{"compound": "amorphous In-Ga mixed oxide with a molar In-to-Ga ratio of 1:2", "system": "O atom (bonded to 2 In and 1 Ga; to 1 In and 2 Ga without the defect; 3.01 Å from the defect) at an O vacancy (charge 0; the missing O was bonded to 3 Ga; nearest metals Ga at 1.4 Å, Ga at 1.6 Å, Ga at 2.3 Å, In at 3.2 Å and In at 3.7 Å)", "method": "DFT-r2SCAN", "remark": "such values missed their lab check; a learned potential made the glass; includes a lasting rearrangement of the glass", "¹⁷O quadrupole coupling C_Q (eQV_zz/h) [MHz]": 2.77, "asymmetry ηQ of the quadrupole coupling tensor": 0.72}